DFT results

Compound  Symmetry  Case  Method  Remark  Result
InF3(01-12)  -  ligand transfer F* + Ga(NMe2)3 → NMe2* + GaF(NMe2)2, which hands NMe2 to a top In atom (originally bonded to 6 F), lateral cell area of 1.17 nm²  r²SCAN+rVV10  a structure isn't fully relaxed; its electronic state is in doubt; the product has a lower form  zero-point correction to the reaction energy (from the separated reactants to the separated products) -0.04 eV
Ta2O5 (amorphous, 4.7 surface OH per nm²)  -  C atom (in C12H29N3Ta; bonded to 3 H and C; one of 7 alike) of the adsorbed product of the step O-H* + Ta(NtBu)(NEt2)3 → O-Ta(NtBu)(NEt2)2* + HNEt2, θ = 0.79 nm⁻²  r²SCAN ΔSCF on r²SCAN+rVV10 geometries  not checked against measurements; one small patch, and a learned potential made the glass; the surface is metastable, as it has a lower form; the product may have lower forms  core-level C 1s binding-energy shift (relative to C bonded to 3 H and C in gaseous Ta(NtBu)(NEt2)3, C-C 1.53 Å) -0.91 eV; initial-state part of the C 1s shift (relative to C bonded to 3 H and C in gaseous Ta(NtBu)(NEt2)3, C-C 1.53 Å) -0.04 eV; final-state (screening) part of the C 1s shift (relative to C bonded to 3 H and C in gaseous Ta(NtBu)(NEt2)3, C-C 1.53 Å) -0.87 eV
excess Ir atom in non-crystalline La2O3  -  total charge +3, EF halfway between the band edges, sample mean over cells with the metal at each cell's lowest-energy site  PBEsol on r²SCAN geometries  not checked against measurements; a learned potential made the glass; the glass settled further in some cells  solution energy (against bulk Ir) 2.35 eV; solution energy (against a free Ir atom) -6.03 eV
InGaZnO4 (amorphous, 6.9 surface OH per nm²)  -  C atom (in C5H14NOSn; bonded to 3 H and C; one of 2 alike) of the adsorbed product of the step O-Sn(iPr)(NMe2)2* + H2O → O-Sn(iPr)(NMe2)(OH)* + HNMe2 (earlier: Sn(iPr)(NMe2)3 binds at O-H and loses NMe2 as HNMe2), θ = 0.86 nm⁻²  r²SCAN on r²SCAN+rVV10 geometries  one small patch, and a learned potential made the glass; the surface is metastable, as it has a lower form; the product may have lower forms  Bader charge of C (ground state) -0.01 e; Bader charge of C (with the core hole, counting its charge) -1.08 e; adsorbate's gain of Bader electrons with the core hole (which overstates the charge transfer) 0.13
Ir(111), with a quarter layer of O in fcc hollows (2×2)  -  band of the skeletal bend at C bonded to three C and Ru (the 2nd highest in wavenumber of 4 such; one mode per cell) at the reacting site after the step Ru(EtCp)2 → C14H17Ru* + H* (Ru(EtCp)2 dissociates at a C-H bond of an ethyl's CH3), 1.0 nm² cell  r²SCAN+rVV10  such values missed their lab check in r2SCAN+rVV10; the product may have lower forms  harmonic wavenumber 656 cm-1
a-Al2O3/a-InGaZnO4 stack  -  added O atom (bonded to 2 Al at 1.75 to 1.85 Å and 1 In at 2.16 Å; 1.8 Å into the amorphous Al2O3 from the interface) at interstitial O (charge -2; 1.8 Å into the amorphous Al2O3 from the interface) in a stack  PBEsol ΔSCF on HSE06 geometries  atoms' shifts narrowly missed their lab check; one small model of the interface; includes a wider rearrangement of the stack; atoms move off their sites  core-level O 1s binding-energy shift (relative to the mean line inside the amorphous Al2O3 without the defect) -0.97 eV; initial-state part of the O 1s shift (relative to the mean line inside the amorphous Al2O3 without the defect) -0.56 eV; final-state (screening) part of the O 1s shift (relative to the mean line inside the amorphous Al2O3 without the defect) -0.41 eV
uncovered (100) face of Si0.5Ge0.5, reconstructed into asymmetric dimers with primitive (2×2) periodicity  -  S atom (bonded to H and C, and to Si of the surface) of intact adsorbed EtSH, θ = 0.82 nm⁻²  HSE06 ΔSCF on r²SCAN+rVV10 geometries  its lab check passed, but had no case like this; one random arrangement of the alloy  core-level S 2p3/2 binding energy (from the vacuum level of the adsorbate-free surface, calibrated to one measured line) 169.16 eV
a shorted capacitor of polar (Pca21) Hf0.5Zr0.5O2 (001) on Ti-ended TiN(111) and under Al(111)  -  8 cation planes thick, ordered alloy, rock-salt TiN and fcc Al strained to fit the film, abrupt single-domain model, polarization counted from cubic fluorite, polarized toward the top interface, planes counted from the interface that the polarization points away from  r²SCAN+rVV10  not checked against measurements; the top electrode is strained by up to 6.9%; an electrode reconstructed  out-of-plane polar cation-anion offset in cation plane 2 0.30 Å; out-of-plane polar cation-anion offset in cation plane 3 0.31 Å; out-of-plane polar cation-anion offset in cation plane 4 0.32 Å; out-of-plane polar cation-anion offset in cation plane 5 0.32 Å; out-of-plane polar cation-anion offset in cation plane 6 0.33 Å; out-of-plane polar cation-anion offset in cation plane 7 0.33 Å
bixbyite In2O3  Ia-3, cubic  Na on the In site (NaIn), 6-coordinate In site, mean In–O bond length 2.19 Å, spin-only moments 1 μB (charge +1) and 0 μB (charge 0)  HISS  the same atoms are lower as another defect; such values missed their lab check  relaxation energy (charge +1, from the geometry of charge 0) 0.82 eV; Huang Rhys factor (charge +1, from the geometry of charge 0) 25; effective phonon energy (charge +1, along the +1/0 configuration coordinate) 27 meV; relaxation energy (charge 0, from the geometry of charge +1) 1.39 eV; Huang Rhys factor (charge 0, from the geometry of charge +1) 37; effective phonon energy (charge 0, along the +1/0 configuration coordinate) 34 meV
rock-salt MgO  -  Mn on the Mg site (MnMg), M_tot = 4 μ_B at q = +1, M_tot = 5 μ_B at q = 0  HSE06 hybrid DFT  such values missed their lab check  emission width at 0 K (electron capture at charge +1) 0.86 eV; emission width at 0 K (hole capture at charge 0) 0.74 eV
A-type La2O3  -  Al–N defect pair (AlLa–NO), charge 0, spin 1/2, on the O site with 6 La at a mean 2.73 Å, about Cs symmetry, nucleus: O with 4 La at 2.36 to 2.48 Å, 4.75 Å from the atom with the most spin  r²SCAN on HSE06 geometries  this charge is never the stable one; in a test radical the isotropic part was over 25% off the all-electron value  isotropic ¹⁷O hyperfine coupling a -10.2 MHz; axial ¹⁷O hyperfine coupling b (A∥ = a + 2b) -3.69 MHz
H at an interstitial site in amorphous In-Sn oxide (In:Sn = 5:1 at. ratio)  -  avg. over sites  HISS  a learned potential made the glass; leaves out levels buried in the valence band, so may be too shallow  filled Kohn-Sham level of H relative to the conduction band minimum (charge -1) -2.27 eV
wurtzite ZnO  P6_3mc, hexagonal  Cu–Sn defect pair (CuZn–SnZn), charge +2, spin 1/2, about C1 symmetry, nucleus: O with 1 Sn at 1.95 Å, 2 Zn at 2.04 Å and 1 Cu at 2.30 Å, 2.3 Å from the atom with the most spin  DD-PBE0 on HSE06 geometries  -  isotropic ¹⁷O hyperfine coupling a 2.69 MHz; axial ¹⁷O hyperfine coupling b (A∥ = a + 2b) -0.62 MHz; quadrupole coupling eQVzz/h of ¹⁷O -4.58 MHz; net spin on the atom (in its Voronoi cell) -0.001 electrons
HfC  Fm-3m, cubic  dissolved Zr, element-rich limits at μi = μi(pure element) or where a vacancy formation energy reaches zero, other compounds neglected  PBEsol on r²SCAN geometries  the same calculation in r2SCAN missed its lab check; this route is in doubt  equilibrium activation energy of diffusion by Hf vacancies, from its most stable site (Hf-rich) 13.04 eV; equilibrium activation energy of diffusion by Hf vacancies, from its most stable site (C-rich) 11.82 eV
HfZrO4  Pc  N on O's site next to W on Hf's site, polar orthorhombic phase, Hf and Zr in alternate (001) planes, charge -1, spin 1, on the O site with 2 Hf and 2 Zr at a mean 2.19 Å, about C1 symmetry, nucleus: N with 1 W at 2.05 Å, 2 Zr at 2.09 to 2.18 Å and 1 Hf at 2.19 Å, part of the defect, 2.05 Å from the atom with the most spin  DD-PBE0 on HSE06 geometries  -  isotropic ¹⁴N hyperfine coupling a -1.68 MHz; axial ¹⁴N hyperfine coupling b (A∥ = a + 2b) -1.04 MHz; quadrupole coupling eQVzz/h of ¹⁴N 1.20 MHz; net spin on the atom (in its Voronoi cell) 0.071 electrons
θ-Al2O3  -  F–vacancy defect pair (FO–VO), charge 0, spin 1/2, on the O site with 3 Al at a mean 1.83 Å and the O site with 3 Al at a mean 1.79 Å, about C1 symmetry, nucleus: O with 4 Al at 1.84 to 2.00 Å, 3.21 Å from the atom with the most spin  HSE06 hybrid DFT  -  net p spin on the atom (in its PAW sphere) 0.014 electrons
beta-Ga2O3  C2/m  S on O's site next to a vacancy of O, charge +1, spin 1/2, on the O site with 3 Ga at a mean 1.91 Å and the O site with 3 Ga at a mean 1.91 Å, about C1 symmetry, nucleus: S with 3 Ga at 2.19 to 2.37 Å, part of the defect, 2.78 Å from the atom with the most spin  r²SCAN on HSE06 geometries  this charge is never the stable one; the isotropic part lacks core polarization  isotropic ³³S hyperfine coupling a 64.1 MHz; axial ³³S hyperfine coupling b (A∥ = a + 2b) 6.20 MHz
gaseous Cr(C6H6)  -  name: (benzene)chromium  B2GP-PLYP-D3(BJ)//ωB97X-D3(BJ)  not checked against measurements; spin-contaminated  vertical electron affinity -0.11 eV
4H-SiC  -  C–vacancy defect pair (CSi–VSi), one Si(h) and one Si(k) site, total magnetic moment 2 μB in charge state 0 and 3 μB in charge state -1, metastable configuration for charge 0  DD-r²SCAN  may be a broken-symmetry spin state; the spin is unsure; such barriers missed their lab check, and real ones can be far lower  classical capture barrier from the configuration-coordinate curves (hole capture at charge -1) 1.67 eV; Marcus capture barrier (hole capture at charge -1) 1.66 eV
amorphous indium gallium zinc oxide with an atomic ratio of In:Ga:Zn = 10:1:1  -  O atom (bonded to 2 In, 1 Ga and 1 Zn; 2.75 Å from the defect) at an O vacancy holding one H (charge -1; as H on metal; the missing O was bonded to 2 In and 1 Ga; nearest metals In at 1.6 Å, In at 2.1 Å, Ga at 2.4 Å, Zn at 3.6 Å and In at 3.9 Å)  r2SCAN meta-GGA  not checked against measurements; a learned potential made the glass; it may ionize in a larger cell; metals trap two of the electrons, and in HSE06 such forms are almost never as stable as charge +1; without the cell's charged background, about 0.2 eV higher per unit of positive charge; with the core hole its sign may differ  initial-state O 1s binding-energy shift (relative to its element's mean in the defect-free film) 0.61 eV; initial-state O 1s binding-energy shift (relative to the same atom without the defect) -0.38 eV
a-SiO2 with a free-OH surface coverage of 1.4 groups/nm²  -  etch step (*O)SiF3 + H2O(g) → *OH + SiF3(OH)(g) (H2O breaking the last Si-O back bond; once the site has reacted with 2 HF), surface Si with pre-reaction bonds to F of 1.56, 1.57 and 1.58 Å and to O of 1.59 Å, of which the 1.59 Å one breaks, lateral cell area 1.45 nm²  transition-state theory on rev-vdW-DF2//r²SCAN+rVV10  r2SCAN+rVV10 missed its lab check on barriers; a higher saddle may lie on the way; one patch of a glass that a learned potential made; one site of one small amorphous model; the surface is metastable, as it has a lower form  log10 of the rate of crossing the barrier in s⁻¹ (from the gas at 1 Torr, per free site, 25 °C) -4.2; log10 of the rate of crossing the barrier in s⁻¹ (from the gas at 1 Torr, per free site, 250 °C) -1.8; log10 of the rate of crossing the barrier in s⁻¹ (from the gas at 1 Torr, per free site, 600 °C) -0.4; log10 of the rate constant of crossing the barrier in s⁻¹ (from the adsorbed state, 25 °C) -0.5; log10 of the rate constant of crossing the barrier in s⁻¹ (from the adsorbed state, 250 °C) 5.2; log10 of the rate constant of crossing the barrier in s⁻¹ (from the adsorbed state, 600 °C) 8.3
reaction [Pt(C2O4)(H2O)2] + C2O4²⁻ ⇌ [Pt(C2O4)2]²⁻ + 2 H2O in aqueous solution  -  ligand, in any protonation state: oxalate  LC-ωPBE-D3(BJ)/SMD//B3LYP-D4 with no outer waters  the same calculation in ωB97M-V/SMD missed its lab check; the method's mean absolute error on like measurements is 10.4 log units  log10 of the binding constant at 25 °C 18.8
transition state in the aqueous cleavage of the Ge-O bond of Ge(SiH3)3-OH (a cluster model of SiGe) by HF  -  3 further explicit waters, etchant at 1 mol/L, direct path with no adduct; at this point: Ge-F forms, Ge-O breaks and 4 H transfers  ωB97M-V/SMD//B3LYP-D4  -  Ge-O Wiberg bond order (bond to the leaving group) 0.65; intrinsic atomic orbital charge on the central Ge 0.32 e; intrinsic atomic orbital charge on the leaving O -0.82 e; Ge-F Wiberg bond order (forming bond) 0.04
zero-bias junction of w-Zn0.67Mg0.33O(0001) with Al-terminated CoAl(001) on both sides  -  8 cation planes thick, ordered alloy with zigzag chains of the rarer cation, CsCl-type CoAl strained to fit the film, single domain  RPBE on r²SCAN+rVV10 geometries  the same calculation in r2SCAN+rVV10 missed its lab check; an interface reacted; sensitive to the k-mesh; carriers spilled into the film in r2SCAN+rVV10, so barriers and fields reflect a pinned band edge, not the interface; includes any change in the interface's bonding  change in the electron barrier on polarization switching (pointing away from the electrode minus toward it) 0.21 eV
isolated Sb adatom on clean β-Si3N4(0001)  -  -  DFT (PBEsol)  the same calculation in r2SCAN+rVV10 missed its lab check on barriers; the surface is metastable, as it has a lower form  hopping diffusion barrier in the easiest direction 1.582 eV
amorphous ternary oxide containing indium and gallium in a mole ratio of 2 to 1  -  O atom (bonded to 1 In and 2 Ga; 2.60 Å from the defect) at interstitial H (charge +1; as a hydroxyl; nearest metals Ga at 2.2 Å, Ga at 2.5 Å, In at 2.7 Å, In at 2.8 Å and Ga at 2.8 Å)  LAK on r²SCAN geometries  such values missed their lab check; a learned potential made the glass  quadrupole coupling C_Q of ¹⁷O -4.09 MHz
AlNb3  Pm-3n, cubic  free-standing 0.49 nm thick (111) film, 7 atomic planes thick, aluminum outermost on each side  r2SCAN meta-GGA  this method missed its lab check on elements' work functions  work function 3.77 eV
a Ga vacancy with added H near the interface of amorphous HfO2 on amorphous InGaZnO4  -  1.0 Å into the amorphous InGaZnO4 from interface 1  HSE06 hybrid DFT  one site in one model; includes a wider rearrangement of the stack; the defect moves or rebonds away from this site; not checked against measurements  binding energy (positive if bound) relative to interstitial H 5.8 Å into the amorphous InGaZnO4 (Fermi level at the CBM of amorphous InGaZnO4) 0.97 eV
CdMg3Te4  P-43m, cubic  Ta on the Cd site (TaCd), atomically ordered alloy  r²SCAN+rVV10  the spin is unsure  unpaired electrons (charge +3) 0.0; unpaired electrons (charge +2) 1; unpaired electrons (charge +1) 2; unpaired electrons (charge 0) 3; local moment on the Ta atom (charge +2, in its PAW sphere) 0.72 μB; local moment on the Ta atom (charge +1, in its PAW sphere) 1.32 μB
HCOO on Ru(10-15) with 1.2 chd nm⁻² preadsorbed  -  1.69 nm² cell, chd: 1,3-cyclohexadiene  rev-vdW-DF2  -  shortest bond from adsorbate O to surface Ru 2.09 Å; O-C bond length within the adsorbate 1.27 Å; C-H bond length within the adsorbate 1.11 Å
hexagonal CdS  -  Pt interstitial (Pt_i)  r²SCAN+rVV10 with HSE06 band edges  a lower state may be missing  zero phonon line (electron capture at charge +1) 1.36 eV; relaxation energy (electron capture at charge +1) 0.31 eV; mean phonon energy (electron capture at charge +1) 31 meV; lower bound on the Huang Rhys factor (electron capture at charge +1) 10.0; classical barrier to nonradiative capture (electron capture at charge +1) 0.87 eV; emission width at 300 K (electron capture at charge +1) 0.32 eV
amorphous In-Ga oxide (In:Ga = 1:2)  -  O atom (bonded to 1 In and 3 Ga; 2.75 Å from the defect) at an O vacancy (charge 0; the missing O was bonded to 3 In and 1 Ga; nearest metals In at 1.7 Å, Ga at 2.1 Å, In at 2.3 Å, In at 2.4 Å and Ga at 3.0 Å)  r2SCAN meta-GGA  such values missed their lab check; a learned potential made the glass  quadrupole coupling C_Q of ¹⁷O -1.64 MHz; field-gradient asymmetry η 0.66